Calculated properties

Within PBE, TiMo$_{3}$N$_{4}$ (P2/m, No. 10) is found to have a density of states within about 0.2 eV of the Fermi level of 0.431 states/eV per atom.

Ag$_{6}$ZnSi (Pmm2, No. 25) ((001) in-plane biaxial strain of +2.25%) was studied in WC, where its density of states within about 0.2 eV of the Fermi level equals 0.244 states/eV per atom, its energy relative to the unstrained cell equals 8.296 meV/atom and its mean in-plane stress, positive in tension equals 3.343 GPa.

Within PBEsol, Ir$_{2}$Pd (I4/mmm, No. 139) (ε = -3% along [001], all other strain components zero) is found to have a density of states within about 0.2 eV of the Fermi level of 1.235 states/eV per atom.

Co$_{2}$Ag (P4/mmm, No. 123) was studied in PBEsol, where its density of states within about 0.2 eV of the Fermi level equals 1.759 states/eV per atom, its mean Fermi velocity equals 2.290 10⁵ m/s, its spin polarisation near the Fermi level equals -81.36 % and its largest spin moment on one atom equals 1.844 μB.